DFT results

harmonic transition-state theory on optB88-vdW//rev-vdW-DF2 run on Ti(NH2)F4* dissociation into TiF4* and NH2* on the N/Ti-terminated TiN(100) surface (remark: the same calculation in rev-vdW-DF2 missed its lab check on barriers) finished: log10 of the forward rate constant in s⁻¹ at 200 °C = -0.2, log10 of the forward rate constant in s⁻¹ at 300 °C = 2.1, log10 of the forward rate constant in s⁻¹ at 400 °C = 3.7, log10 kb (s⁻¹ per site, unit coverages) at 300 °C = 5.4
harmonic transition-state theory on optB88-vdW//rev-vdW-DF2 run on CH3CCHC(CH3)O* dissociation to CH3CCHCCH3* + O* on the Al3Sc(111) surface exposing both Al and Sc (remark: the same calculation in rev-vdW-DF2 missed its lab check on barriers) finished: log10 of the forward rate constant in s⁻¹ at 200 °C = 7.7, log10 of the forward rate constant in s⁻¹ at 300 °C = 8.7, log10 of the forward rate constant in s⁻¹ at 400 °C = 9.3, log10 kb (s⁻¹ per site, unit coverages) at 300 °C = -7.2
harmonic transition-state theory on r2SCAN+rVV10//rev-vdW-DF2 run on the reaction MoHOF3* + H* → MoOF3* + H2* on Mo(110) (remark: the same calculation in rev-vdW-DF2 missed its lab check on barriers; only an estimate, as no saddle converged) finished: log10 of the forward rate coefficient in s⁻¹ per surface site at 200 °C, for unit coverages of the reactants = 3.7, log10 of the forward rate coefficient in s⁻¹ per surface site at 300 °C, for unit coverages of the reactants = 5.5, log10 of the forward rate coefficient in s⁻¹ per surface site at 400 °C, for unit coverages of the reactants = 6.7, log10 kb (s⁻¹ per site, unit coverages) at 300 °C = 8.4
harmonic transition-state theory on rev-vdW-DF2 run on elementary step Rh(CH2CHCH2)(CO)2* + * → Rh(CH2CHCH)(CO)2* + H* on Rh(111) (remark: this method missed its lab check on barriers) finished: log10 of the forward rate constant in s⁻¹ at 200 °C = 6.8, log10 of the forward rate constant in s⁻¹ at 300 °C = 7.7, log10 of the forward rate constant in s⁻¹ at 400 °C = 8.4, log10 kb (s⁻¹ per site, unit coverages) at 300 °C = 5.5, base-10 logarithm of the reactive sticking coefficient at 300 °C = 0.0
harmonic transition-state theory on optB88-vdW//rev-vdW-DF2 run on the reaction Mo(C6H6)(NH2)* → Mo(C6H6)* + NH2* on Mo/N-terminated β-Mo2N(001) (remark: the same calculation in rev-vdW-DF2 missed its lab check on barriers) finished: log10 of the forward rate constant in s⁻¹ at 200 °C = 5.9, log10 of the forward rate constant in s⁻¹ at 300 °C = 7.1, log10 of the forward rate constant in s⁻¹ at 400 °C = 8.0, log10 kb (s⁻¹ per site, unit coverages) at 300 °C = 8.8
harmonic transition-state theory on RPBE//rev-vdW-DF2 run on reaction CCHCH2O* + O* → CCHCHO* + OH* on the Co(0001) surface finished: log10 of the forward rate coefficient in s⁻¹ per surface site at 200 °C, for unit coverages of the reactants = 2.3, log10 of the forward rate coefficient in s⁻¹ per surface site at 300 °C, for unit coverages of the reactants = 4.2, log10 of the forward rate coefficient in s⁻¹ per surface site at 400 °C, for unit coverages of the reactants = 5.6, log10 kb (s⁻¹ per site, unit coverages) at 300 °C = 2.3
harmonic transition-state theory on r2SCAN+rVV10//rev-vdW-DF2 run on elementary step CH3C(O)NCH2* + * → CH3C(O)NCH* + H* on Cu(111) (remark: the same calculation in rev-vdW-DF2 missed its lab check on barriers) finished: log10 of the forward rate constant in s⁻¹ at 200 °C = 1.5, log10 of the forward rate constant in s⁻¹ at 300 °C = 3.6, log10 of the forward rate constant in s⁻¹ at 400 °C = 5.1, log10 kb (s⁻¹ per site, unit coverages) at 300 °C = 8.1, base-10 logarithm of the reactive sticking coefficient at 300 °C = -0.2
harmonic transition-state theory on rev-vdW-DF2 run on elementary step cyclo[CH(O)CH2CH2CHCHCH2CH2CH]* → cyclo[CCH(O)CH2CH2CHCHCH2CH2]* + H* on the Ir(111) surface (remark: this method missed its lab check on barriers) finished: log10 of the forward rate constant in s⁻¹ at 200 °C = 11.7, log10 of the forward rate constant in s⁻¹ at 300 °C = 12.0, log10 of the forward rate constant in s⁻¹ at 400 °C = 12.2, log10 kb (s⁻¹ per site, unit coverages) at 300 °C = 6.3
harmonic transition-state theory on RPBE//rev-vdW-DF2 run on reaction cyclo[C(CH2CH3)CH2CHCHCHCH]* → PhEt* + H* on Ru(0001), PhEt: ethylbenzene finished: log10 of the forward rate constant in s⁻¹ at 200 °C = 10.5, log10 of the forward rate constant in s⁻¹ at 300 °C = 11.1, log10 of the forward rate constant in s⁻¹ at 400 °C = 11.5, log10 kb (s⁻¹ per site, unit coverages) at 300 °C = 3.1
harmonic transition-state theory on rev-vdW-DF2 run on elementary step cyclo-CH(O)CHCHCHCH* → (Cp)* + O* over W(110) (remark: this method missed its lab check on barriers) finished: log10 of the forward rate constant in s⁻¹ at 200 °C = 11.0, log10 of the forward rate constant in s⁻¹ at 300 °C = 11.5, log10 of the forward rate constant in s⁻¹ at 400 °C = 11.8, log10 kb (s⁻¹ per site, unit coverages) at 300 °C = -2.7
harmonic transition-state theory on r2SCAN+rVV10//rev-vdW-DF2 run on reaction AlH3(N(CH3)3)* → AlH2(N(CH3)3)* + H* on Al-terminated γ-TiAl(110) (remark: the same calculation in rev-vdW-DF2 missed its lab check on barriers; the slab's lower magnetic state isn't used) finished: log10 of the forward rate constant in s⁻¹ at 200 °C = 11.2, log10 of the forward rate constant in s⁻¹ at 300 °C = 11.5, log10 of the forward rate constant in s⁻¹ at 400 °C = 11.8, log10 kb (s⁻¹ per site, unit coverages) at 300 °C = 8.9, base-10 logarithm of the reactive sticking coefficient at 300 °C = 0.0
harmonic transition-state theory on rev-vdW-DF2 run on CH3C(CH3)O_ads → CH3CCH3_ads + O_ads on aluminum-terminated Al3Ti(110) (remark: this method missed its lab check on barriers) finished: log10 of the forward rate constant in s⁻¹ at 200 °C = 11.5, log10 of the forward rate constant in s⁻¹ at 300 °C = 11.9, log10 of the forward rate constant in s⁻¹ at 400 °C = 12.1, log10 kb (s⁻¹ per site, unit coverages) at 300 °C = 1.0, base-10 logarithm of the reactive sticking coefficient at 300 °C = 0.0